Computed values

| Crystal | Case | Method | Remark | Result |
|---|---|---|---|---|
| ferromagnetic Co(0001) slab with one Ga-for-Co substitution 1.9 Å below the surface | - | rev-vdW-DF2 | - | height of Ga above the clean surface's top atoms -1.96 Å; displacement of Ga from the lattice site 0.02 Å; distance from Ga to the nearest Co 2.49 Å; Bader charge of Ga 0.27 e; change in the slab's magnetic moment -3.1 μB; largest displacement of a host atom 0.07 Å |
| Ga in place of one Si atom 2.7 Å below the Si-terminated hexagonal MoSi2(10-11) surface | - | rev-vdW-DF2 | - | height of Ga above the clean surface's top atoms -2.74 Å; displacement of Ga from the lattice site 0.02 Å; distance from Ga to the nearest Mo 2.58 Å; distance from Ga to the nearest Si 2.58 Å; Bader charge of Ga 0.06 e; largest displacement of a host atom 0.06 Å |
| Ga substituting for one Mo atom at a depth of 4.6 Å in Mo(100) | - | rev-vdW-DF2 | run without spin, though it may be magnetic | height of Ga above the clean surface's top atoms -4.60 Å; displacement of Ga from the lattice site 0.00 Å; distance from Ga to the nearest Mo 2.75 Å; Bader charge of Ga -0.19 e; largest displacement of a host atom 0.07 Å |
| Ga_Si in WSi2(112) (tetragonal phase, Si termination, depth 2.5 Å) | - | rev-vdW-DF2 | - | height of Ga above the clean surface's top atoms -2.52 Å; displacement of Ga from the lattice site 0.03 Å; distance from Ga to the nearest Si 2.49 Å; distance from Ga to the nearest W 2.62 Å; Bader charge of Ga 0.10 e; largest displacement of a host atom 0.35 Å |
| gallium substituted for one silicon atom 4.2 Å beneath the silicon-terminated (011) surface of RhSi with the MnP-type structure | unit cell with b < a < c | rev-vdW-DF2 | - | height of Ga above the clean surface's top atoms -4.23 Å; displacement of Ga from the lattice site 0.05 Å; distance from Ga to the nearest Rh 2.46 Å; distance from Ga to the nearest Si 2.68 Å; Bader charge of Ga 0.52 e; largest displacement of a host atom 0.09 Å |
| Ga_Si in NiSi2(111) (Si termination, depth 3.0 Å) | - | rev-vdW-DF2 | - | height of Ga above the clean surface's top atoms -3.02 Å; displacement of Ga from the lattice site 0.02 Å; distance from Ga to the nearest Ni 2.41 Å; distance from Ga to the nearest Si 2.72 Å; Bader charge of Ga 0.46 e; largest displacement of a host atom 0.11 Å |
| Al-terminated θ-CuAl2(001) surface with one Al atom at 2.3 Å depth replaced by Ga | - | rev-vdW-DF2 | - | height of Ga above the clean surface's top atoms -2.32 Å; displacement of Ga from the lattice site 0.04 Å; distance from Ga to the nearest Cu 2.57 Å; distance from Ga to the nearest Al 2.66 Å; Bader charge of Ga -0.32 e; largest displacement of a host atom 0.05 Å |
| substitutional Ga at a top-layer Al site of the Al-terminated γ-TiAl(110) surface | Miller indices refer to the four-atom cell | rev-vdW-DF2 | - | height of Ga above the clean surface's top atoms -0.07 Å; displacement of Ga from the lattice site 0.07 Å; distance from Ga to the nearest Al 2.70 Å; distance from Ga to the nearest Ti 2.75 Å; Bader charge of Ga -0.91 e; largest displacement of a host atom 0.03 Å |
| Ga occupying a single Si vacancy 3.1 Å below the δ-Ni2Si(100) surface with Ni termination | unit cell with b < a < c | rev-vdW-DF2 | - | height of Ga above the clean surface's top atoms -3.09 Å; displacement of Ga from the lattice site 0.02 Å; distance from Ga to the nearest Ni 2.36 Å; Bader charge of Ga 0.36 e; largest displacement of a host atom 0.09 Å |
| Si-terminated NbSi2(10-12) slab with one Ga atom substituted for Si in its uppermost atomic plane | - | rev-vdW-DF2 | - | height of Ga above the clean surface's top atoms 0.18 Å; displacement of Ga from the lattice site 0.19 Å; distance from Ga to the nearest Si 2.60 Å; distance from Ga to the nearest Nb 2.76 Å; Bader charge of Ga -0.15 e; largest displacement of a host atom 0.06 Å |
| substitutional Ga at the Al site 4.3 Å below the Al/Rh-terminated RhAl(110) surface | - | rev-vdW-DF2 | - | height of Ga above the clean surface's top atoms -4.31 Å; displacement of Ga from the lattice site 0.00 Å; distance from Ga to the nearest Rh 2.55 Å; distance from Ga to the nearest Al 3.00 Å; Bader charge of Ga 0.56 e; largest displacement of a host atom 0.02 Å |
| Ga in place of one Al atom 4.7 Å below the Al(111) surface | - | rev-vdW-DF2 | - | height of Ga above the clean surface's top atoms -4.68 Å; displacement of Ga from the lattice site 0.02 Å; distance from Ga to the nearest Al 2.84 Å; Bader charge of Ga -0.68 e; largest displacement of a host atom 0.02 Å |
| Ga in place of one Ru atom 4.6 Å below the Ru(10-10) surface | - | rev-vdW-DF2 | - | height of Ga above the clean surface's top atoms -4.60 Å; displacement of Ga from the lattice site 0.01 Å; distance from Ga to the nearest Ru 2.67 Å; Bader charge of Ga 0.41 e; largest displacement of a host atom 0.04 Å |